Calculated properties

Calculations on Y3Ag2Zn2 (space group C2/m) with r2SCAN yield an interband ε2 (3 eV) of 8.7 and an interband ε2 (5 eV) of 5.3.

With r2SCAN, we obtain for Nb2TaTiC4 (space group P2/m, #10) an interband ε2 (3 eV) of 9.0 and an interband ε2 (5 eV) of 12.

Calculations on Al11La3 (space group Immm, #71) with r2SCAN yield an interband ε2 (0.5 eV) of 99, an interband ε2 (0.75 eV) of 71, an interband ε2 (1 eV) of 57, an interband ε2 (1.25 eV) of 44, an interband ε2 (1.5 eV) of 35 and an interband ε2 (2 eV) of 27.

With r2SCAN, we obtain for AgNi2Mg6 (space group Immm, #71) an interband ε2 (3 eV) of 8.8 and an interband ε2 (5 eV) of 2.2.

With r2SCAN, we obtain for Zr7In3N2 (space group Cmmm) an interband ε2 (3 eV) of 16 and an interband ε2 (5 eV) of 8.3.

With r2SCAN, we obtain for Cu5Pt6B (space group Immm, #71) an interband ε2 (3 eV) of 13 and an interband ε2 (5 eV) of 6.0.

With r2SCAN, we obtain for Al3AgLa (space group Cmcm, #63) an interband ε2 (0.5 eV) of 47, an interband ε2 (0.75 eV) of 34, an interband ε2 (1 eV) of 34, an interband ε2 (1.25 eV) of 28, an interband ε2 (1.5 eV) of 26 and an interband ε2 (2 eV) of 23.

Calculations on La6SbAs3P2 (space group C2/m, #12) with r2SCAN+rVV10 yield an interband ε2 (0.5 eV) of 8.7, an interband ε2 (0.75 eV) of 11, an interband ε2 (1 eV) of 9.9, an interband ε2 (1.25 eV) of 9.1, an interband ε2 (1.5 eV) of 8.7 and an interband ε2 (2 eV) of 8.1.

With r2SCAN, we obtain for Zn2Pt2YSr (space group P-3m1, #164) an interband ε2 (3 eV) of 9.4 and an interband ε2 (5 eV) of 3.9.

Calculations on Ni2Hf2Sc (space group P4/mbm, #127) with r2SCAN yield an interband ε2 (3 eV) of 11 and an interband ε2 (5 eV) of 8.4.

Calculations on Ca2RuZn6 (space group P-3m1) with r2SCAN yield an interband ε2 (3 eV) of 12 and an interband ε2 (5 eV) of 3.7.

With r2SCAN, we obtain for L21 GaHfNi2 an interband ε2 (3 eV) of 12 and an interband ε2 (5 eV) of 15.